WSi2N4 homobilayer, layers parallel, sliding from AbBcBbA BcCaCcB into AbBcBbA CaAbAaC stacking, at +2% biaxial strain, sites lettered from the bottom, anions in capitals | r2SCAN+rVV10 (remark: not checked against measurements) | shear-type domain boundary energy (Frenkel-Kontorova) 1.764 eV/nm | formation energy of a tensile domain wall within the FK model 2.868 eV/nm | width of a tensile domain wall in the Frenkel–Kontorova model 11.03 nm
bilayer of WSSe (Se-W-S from the bottom) on WSSe (S-W-Se from the bottom) sliding from AbA BcB to AbA CaC stacking, at +4% biaxial strain, sites lettered from the bottom, anions in capitals | DFT-LDA (remark: not checked against measurements) | shear-type domain boundary energy (Frenkel-Kontorova) 0.967 eV/nm | formation energy of a tensile domain wall within the FK model 1.531 eV/nm | width of a tensile domain wall in the Frenkel–Kontorova model 5.46 nm
a parallel bilayer of GaSe sliding from AbbA BccB to AbbA CaaC stacking, under a vertical pressure of 8 GPa, sites lettered from the bottom, anions in capitals | optB86b-vdW (remark: not checked against measurements; sensitive to the choice of valence shells) | shear-type domain boundary energy (Frenkel-Kontorova) 1.554 eV/nm | formation energy of a tensile domain wall within the FK model 2.500 eV/nm | width of a tensile domain wall in the Frenkel–Kontorova model 2.82 nm